According to HSE06+D3(BJ), Sn2PtS5Se (Cm) has an electron effective mass m* of 0.73 m_e.
At the DFT-PBEsol level, Al3GaAs3Sb (Cm) shows an electron effective mass m* of 0.12 m_e.
At the DFT-r2SCAN level, Cs4Rb4ZnHgBi4 (C2/m) shows an electron effective mass m* of 0.25 m_e.
According to DFT-r2SCAN, Rb2Mg2BiAs (Imma) has an electron effective mass m* of 0.13 m_e.
According to DFT-r2SCAN, Cs2TlCl5 (I4mm) has an electron effective mass m* of 0.70 m_e.
At the r2SCAN+D3(BJ) level, ordered BiI0.5Br2.5 (P1) shows an electron effective mass m* of 0.70 m_e.
According to rev-vdW-DF2, a freestanding sheet of rhombohedral CrCl3 (2 ML) (remark: doubtful) has an electron effective mass m* of 5.42 m_e.
According to DFT-PBEsol, PdPtOCl2 (C2/c) (remark: doubtful) has an electron effective mass m* of 1.49 m_e.
According to DFT-r2SCAN, a freestanding sheet of ordered PbS0.5Te0.5 has an electron effective mass m* of 0.22 m_e.
At the DFT-r2SCAN level, CuBSSe (I2_12_12_1) (remark: doubtful: two programs disagree under PBEsol) shows an electron effective mass m* of 0.42 m_e.
At the r2SCAN+D4 level, Sr2CN2F2 (P-3m1) shows an electron effective mass m* of 0.61 m_e.
According to DFT (LDA), a freestanding sheet of WMo2SSe5 (Cm) (1L nanosheet) has an electron effective mass m* of 0.50 m_e.